First-principles data

GGA-PBEsol predicts that Co1 Nb1 P2 S2 Ta2 (space group R3m, no. 160) has a ΔHf of -0.90 eV atom⁻¹.

r²SCAN predicts that C5 Hf1 W4 (space group R3m, no. 160) has a modulus of rigidity of 257 GPa and a Young's modulus of 624 GPa.

r2SCAN+rVV10 predicts that Cr1 Ga3 Te6 (space group C2/m, no. 12) has a calculated lowest direct bandgap of 0.35 eV.

r²SCAN predicts that H1 Tl1 V1 (space group Pmmn, no. 59) has an average volume per atom of 15.3 Å3/atom.